Computed values

formula  symmetry  system  functional  remark  result  experimental value
SnTeS4  -  Bi_Sn in a sheet, 1 of 12 replaced  HISS  -  ionisation energy 6.59 eV  -
LaScAu4In2  R-3m  Cd substituting for Au (14-fold site), 1 in 16  PBEsol  -  substitution energy 0.57 eV  -
Mg8Bi(1 0 0) slab  I4/mmm, tetragonal  9.7 Å slab  HSEsol+SOC  doubtful: it includes the strain energy of another functional's geometry  surface energy γ 0.75 J m⁻²  -
Ti3Co2Cu(10-10) slab  P-3m1, trigonal  7.2 Å slab  BEEF-vdW  -  work function Φ 3.93 eV  -
Zn3S2Se  Pm, monoclinic  neutral V_Zn (site 6 of 6), 24-atom cell, μ_i = μ_i(pure element)  PBEsol  -  defect formation enthalpy ΔH_f 3.71 eV  -
GdPdBi  -  (110)-oriented film, approx. thickness 12 Å, Y instead of the outermost Gd  PBEsol  -  largest on-site spin moment 6.943 μB  -
Be2Ge2PAs3  C2, monoclinic  -  r2SCAN+rVV10  -  calculated band gap 0.89 eV  -
MgYPdAg(1 1 0) slab  F-43m, cubic  16.8 Å slab  r2SCAN+D3(BJ)  -  surface energy γ 1.28 J m⁻²  -
Ba4Ir2O9  P-3m1, trigonal  -  r2SCAN  -  formation energy -2.10 eV per atom  -
LiNbO3-type NiTiO3  -  -  TPSSh  not the ground state  calculated largest E_g near the Fermi energy 2.718 eV; calculated energy separation between the highest filled and lowest empty states 2.718 eV; largest on-site spin moment 1.638 μB  NiTiO3 (R-3): ordered moment = 2.3 μB (for Ni, neutron diffraction)
Ca3Ag2Zn  P4/mmm, tetragonal  Zr_Ca (next to 4 Ag and 4 Zn), 1 of 12 replaced  N12  doubtful: it includes the strain energy of another functional's geometry  substitution energy 0.21 eV  -
Ba2RuO2Se2  C2/m  (010) surface, 6.0 Å film  r2SCAN  -  net magnetization 0.19 Bohr magnetons per atom  -
Sc4RhPd3(1 1 0) slab  P4/mmm, tetragonal  11.3 Å slab  HSE06  -  work function Φ 3.73 eV  -
Pd2Ag5  C2/m, monoclinic  Pb_Ag (site 1 of 3), 1 of 20 replaced  r2SCAN  -  D(E) averaged from about 0.4 eV below to about 0.4 eV above E_F 0.286 states/eV per atom  -
Ba3Mg2As4  C2/m, monoclinic  -  r2SCAN  -  average distance between Ba and its 6 nearest neighbours 3.408 Å  -
Ti2TaMo3  P3m1  neutral Ti-on-Ta antisite, 36-atom cell  HSE03  -  D(E) averaged from about 0.4 eV below to about 0.4 eV above E_F 0.849 states/eV per atom  -
CaMgPd(0 1 0) slab  Pnma, orthorhombic  8.6 Å slab  HSE06  -  calculated band gap 0.00 eV  -
VSn2(0001) slab  P6_222, hexagonal  7.3 Å slab  r2SCAN  doubtful  work function Φ 4.27 eV  -
Nb2WCo4Ag  Pmmm, orthorhombic  -  r2SCAN  -  calculated band gap 0.00 eV  -
Ba2Au6Ge3  P31m, trigonal  -  PBEsol  -  D(E) averaged from about 0.4 eV below to about 0.4 eV above E_F 0.403 states/eV per atom  -
HgCr2O4  Fd-3m, cubic  -  GAM  -  calculated largest E_g near the Fermi energy 0.460 eV; calculated energy separation between the highest filled and lowest empty states 0.460 eV  -
NaNiO2(1 0 0) slab  Pmmn, orthorhombic  4.2 Å slab  HSE12  -  net magnetization 0.58 Bohr magnetons per atom  -
SnGe2  Imma, orthorhombic  -  PBEsol  -  volume 26.6 Å³ per atom  -
Ba5Se4Te(1 0 0) slab  Immm, orthorhombic  4.7 Å slab  HSE06  -  nearest-neighbor distance averaged over all atoms 3.145 Å; distance between the top and bottom atomic planes of the slab 9.514 Å; closest atom–atom distance 3.109 Å  -
ScF3  R-3c, rhombohedral  neutral V_Sc, simulation box of 32 atoms  r2SCAN  -  net μ_spin per cell 3 μB; largest on-site spin moment 0.883 μB  -
Ti6Co7Al16  Fm-3m  W substituting for Ti, 1 in 6  r2SCAN  doubtful: it includes the strain energy of another functional's geometry  substitution energy 0.61 eV  -
Au2ZnAt4  P-42m, tetragonal  Hg_Zn, 1 of 4 replaced  HSE06  -  substitution energy 0.69 eV  -
TaCo2Al  Fm-3m, cubic  Sb_Ta, 1 of 8 replaced  r2SCAN+rVV10  -  substitution energy 1.90 eV  -
HfNbCuSi2  C2/m, monoclinic  Ta_Nb, 1 of 6 replaced  HSE06  -  D(E) averaged from about 0.4 eV below to about 0.4 eV above E_F 0.194 states/eV per atom  -
MgTi2Ir2Co2Al  P-4m2  -  PBEsol  -  D(E) averaged from about 0.4 eV below to about 0.4 eV above E_F 0.441 states/eV per atom; spin polarisation near the Fermi level 41.26 %; largest on-site spin moment 0.585 μB  -
K2MgC2O6  R-3m, rhombohedral  Ga_Mg, 1 of 4 replaced  PBEsol  -  net μ_spin per cell 1 μB; largest on-site spin moment 0.325 μB  -
ZrIrP  Pnma  S substituting for P, 1 in 8  PBEsol  -  D(E) averaged from about 0.4 eV below to about 0.4 eV above E_F 0.312 states/eV per atom  -